DFT results

## monoclinic Ga3 La1 Zn1 (space group P21/m)
HISS results
density of states within about 0.2 eV of the Fermi energy: 0.254 states/eV per atom

## Hf3Pd4Bi2Sb2 (space group Fmm2), neutral Pd vacancy, 33-atom cell
r2SCAN meta-GGA results
average displacement of first-nearest-neighbor atoms away from the defect site: -0.130 angstrom
maximum atomic displacement in the host lattice: 0.193 angstrom

## B2 IrAl (space group Pm-3m), Pb substituting for Al, 12.5% Pb
TM results
density of states within about 0.4 eV of the Fermi energy: 0.568 states/eV per atom

## monoclinic Bi1 In3 Sn1(110) (space group C2/m), thickness t = 8.3 Å
DFT (PBEsol) results
mean nearest-neighbor separation: 3.049 angstrom
film thickness measured between the outermost atomic centers: 6.627 angstrom
minimum distance between any two atoms: 2.945 angstrom

## InGaAsSb (space group P2221), Bi substituting for Sb, 1 in 8
r2SCAN+SOC results
remark: doubtful: it includes the strain energy of another functional's geometry
ΔE_sub: 0.54 eV

## ordered Hf0.6Zr0.4S0.8Se1.2, Sb atom occupying a Hf lattice site (next to 6 Se) in a sheet, 1 in every 6 substituted
HSE06 hybrid DFT results
remark: doubtful
total spin moment ms of the cell: 0.000 μ_B
largest single-site spin moment (m_max): 0.000 μ_B

## hexagonal Ga3 Ge2 Mg3 Pt1 (space group P-62m), As atom occupying a Ge lattice site, doped with 25% arsenic
r2SCAN meta-GGA results
density of states within about 0.4 eV of the Fermi energy: 0.166 states/eV per atom

## tetragonal Ge3 Ti4 V1(101) (space group I4/mcm), thickness t = 6.6 Å
HSE12s results
density of states within about 0.2 eV of the Fermi energy: 0.537 states/eV per atom

## tetragonal ordered Hf0.2Zr0.8N (space group I4/mmm), Nb atom occupying a Zr lattice site (site 2 of 2), doped with 25% niobium
r2SCAN meta-GGA results
cell length a: 3.203 angstrom
unit-cell edge length c: 22.80 angstrom
mean distance between the dopant and its 6 nearest neighbours: 2.271 angstrom
atomic volume change ΔΩ/Ω0: -2.166 %

## orthorhombic O4 Sn1 Zn2(110) (space group Cmmm), thickness t = 14.4 Å
DFT (PBEsol) results
CBM depth below vacuum: 5.32 eV
measured: O4 Sn1 Zn2 (Fd-3m): electron affinity 4.1 eV

## Pb5MgTeSe3S2 (space group I4mm)
r2SCAN meta-GGA results
enthalpy of formation: -0.72 eV/atom

## tetragonal Pt2 Si1 (space group I4/mmm), Mn atom occupying a Pt lattice site, 1 in every 16 substituted
PET-OMat-S (machine-learned potential) results
ΔE_sub: 0.76 eV

## orthorhombic Hf6 In5 Sb1(010) (space group Cmmm), thickness t = 19.8 Å
r2SCAN meta-GGA results
density of states within about 0.2 eV of the Fermi energy: 0.575 states/eV per atom

## orthorhombic Ca3 Fe1 N3(001) (space group Cmcm), thickness t = 5.0 Å
DFT (PBEsol) results
surface energy per unit area: 0.86 J/m^2

## C11b Cr2Al, vanadium atom occupying a Cr lattice site, 1 in every 18 substituted
r2SCAN meta-GGA results
cell length a: 2.942 angstrom
unit-cell edge length c: 8.620 angstrom
mean distance between the dopant and its 4 nearest neighbours: 2.381 angstrom
atomic volume change ΔΩ/Ω0: 0.722 %

## monoclinic As1 Gd6 O8 (space group Cm), near pair
DFT (PBEsol) results
d_min(As–As): 2.418 angstrom

## hexagonal Co2 Sr1 Zn3 (space group P6/mmm)
r2SCAN meta-GGA results
largest single-site spin moment (m_max): 1.560 μ_B

## monoclinic Rb1 S1 Tl1(110) (space group C2/m), thickness t = 12.6 Å
DFT-LDA results
remark: doubtful: it includes the strain energy of another functional's geometry
surface energy per unit area: 0.32 J/m^2

## trigonal Co3 Fe1 Ni8 (space group P-31m)
DFT (PBEsol) results
lowest zone-centre optic mode frequency (negative when imaginary): 109.4 cm⁻¹

## Nb5Pd2 (space group I4/mmm), (100) surface, 4.9 Å film
DFT (PBEsol) results
density of states within about 0.2 eV of the Fermi energy: 0.835 states/eV per atom

## orthorhombic Cu1 La1 Ni1 Y1 (space group Amm2), neutral Y monovacancy, 24 atoms/cell
r2SCAN+rVV10 results
density of states within about 0.4 eV of the Fermi energy: 0.771 states/eV per atom

## A15 Mo3Al, In atom occupying an Al lattice site, doped with 6.25% indium
OFR2 results
density of states within about 0.4 eV of the Fermi energy: 0.463 states/eV per atom

## tetragonal Mn7 N2 Pd1 (space group P4/mmm), Cl atom occupying a N lattice site, 1 in every 8 substituted
PBEsol+DMFT results
highest long-lived on-site d-electron moment in the paramagnetic (PM) phase: 3.933 μ_B
instantaneous d-shell moment (maximum over sites): 4.005 μ_B

## Y4Ni2SiGe3 (space group Cm)
PET-OMat-S (machine-learned potential) results
bulk modulus: 92 GPa